tetragonal SnNi<sub>2</sub>La<sub>2</sub>(100) surface (space group No. 127), t<sub>film</sub> = 7.5 Å by r2SCAN+rVV10 -> surface energy 1.3 J m⁻²
rhombohedral Ga<sub>2</sub>IrBa(11-20) surface (space group No. 166), t<sub>film</sub> = 4.3 Å by vdW-DF3-opt1 (remark: doubtful: it includes the strain energy of another functional's geometry) -> surface energy 0.9 J m⁻²